Formula & Symmetry & Functional & Result \\
\hline
NbGaCa$_{2}$O$_{6}$ & P2$_{1}$/c & r2SCAN & Ga–O nearest-neighbor distance 1.98 Å; Nb–O nearest-neighbor distance 1.98 Å; Ca–O nearest-neighbor distance 2.34 Å \\
BaGa2I6 & R3 & r2SCAN+rVV10 & nearest-neighbour Ga–Ga distance 2.41 Å; Ga–I nearest-neighbor distance 2.61 Å; Ba–I nearest-neighbor distance 3.46 Å \\
WRb$_{3}$F$_{7}$ & P4/mbm & r2SCAN+U & W–F nearest-neighbor distance 1.95 Å; Rb–F nearest-neighbor distance 2.76 Å \\
Ir$_{2}$PaEu & Pmmn & r2SCAN & Pa–Ir nearest-neighbor distance 2.73 Å; Eu–Ir nearest-neighbor distance 3.02 Å \\
Sn$_{2}$NiTe$_{2}$F$_{2}$ & P$\bar{4}$m2 & r2SCAN & Ni–Te nearest-neighbor distance 2.48 Å; Sn–F nearest-neighbor distance 2.51 Å \\
NpCd$_{2}$HgO$_{6}$ & R3 & r2SCAN & Np–O nearest-neighbor distance 2.08 Å; Cd–O nearest-neighbor distance 2.22 Å; Hg–O nearest-neighbor distance 2.28 Å \\
Rh$_{12}$BaSi$_{6}$ & R$\bar{3}$m & r2SCAN & Rh–Si nearest-neighbor distance 2.36 Å; Ba–Rh nearest-neighbor distance 3.44 Å \\
Co$_{3}$MoTi$_{4}$ & P4/mmm & r2SCAN & Ti–Co nearest-neighbor distance 2.59 Å; Ti–Mo nearest-neighbor distance 2.67 Å \\
CuTaZr & P4/nmm & r2SCAN & nearest-neighbour Cu–Cu distance 2.68 Å; Zr–Cu nearest-neighbor distance 2.75 Å; nearest-neighbour Ta–Ta distance 2.80 Å \\
C4H12Mo5N2O16 & C2/c & r2SCAN+U+rVV10 & N–H nearest-neighbor distance 1.04 Å; H–C nearest-neighbor distance 1.09 Å; H–O nearest-neighbor distance 1.63 Å; Mo–O nearest-neighbor distance 1.69 Å \\
Sc$_{2}$Y$_{3}$S$_{7}$ & C2/m & r2SCAN & Sc–S nearest-neighbor distance 2.55 Å; Y–S nearest-neighbor distance 2.68 Å \\
ordered KI$_{0.75}$Cl$_{0.25}$ & Cmmm & r2SCAN+rVV10 & K–Cl nearest-neighbor distance 3.26 Å; K–I nearest-neighbor distance 3.42 Å \\